With PBEsol, we obtain for La$_3$RuTe (space group #12) a bulk modulus of 51 GPa.

Calculations on the (100) surface of Sc2RuZn4 (space group P4/nmm) (13.4 Å film) with r2SCAN yield a mean distance to the nearest neighbour of 2.551 Å, a distance between the film's outermost nuclei of 12.82 Å and a shortest distance between two atoms of 2.456 Å.

Calculations on the InAl$_2$NP$_2$(100) surface (space group #119) (d$_{slab}$ = 9.4 Å) with HSE06 yield an electron affinity of 3.98 eV.

Calculations on LaMoO$_4$ (space group #141) with LDA yield a net magnetic moment of 0.13 μB/atom.

Calculations on a neutral As vacancy (next to 3 Sc and 3 Y) in Y5Sc3As8 (space group R-3m) (32-atom cell) with MS1 (remark: doubtful) yield a net spin moment of the cell of 0.000 μB and a largest spin moment on one atom of 0.000 μB.

With HSE06, we obtain for the Pt$_8$Te(001) surface (space group #139) (d$_{slab}$ = 7.9 Å) a work function of 5.40 eV.

With N12, we obtain for yttrium hexaboride (space group #221) a density of states within about 0.4 eV of the Fermi level of 0.123 states/eV per atom.

Calculations on InGa$_2$Al$_3$P$_6$ (space group #146) with PBEsol yield a volume of 21.1 Å³/atom.

Calculations on a neutral Cd vacancy in MgCd6ZnSe8 (space group I-4m2) (32-atom cell) with r2SCAN yield a mean outward shift of the defect site's first shell of neighbours of -0.101 Å and a largest shift of a host atom of 0.175 Å.

With HSE06, we obtain for a neutral platinum vacancy defect (site 1 of 3) in PdPt$_3$Ge$_2$ (space group #26) (calculated in a cell of 24 atoms) a density of states within about 0.4 eV of the Fermi level of 0.159 states/eV per atom.

Calculations on Ca$_2$PdAgP$_2$ (space group #38) with PBEsol yield a density of states within about 0.4 eV of the Fermi level of 0.309 states/eV per atom.

Calculations on LaVNiP2 (space group I-4m2) with HSE06 yield a density of states within about 0.4 eV of the Fermi level of 0.210 states/eV per atom, a spin polarisation near the Fermi level of 63.34 % and a largest spin moment on one atom of 1.748 μB.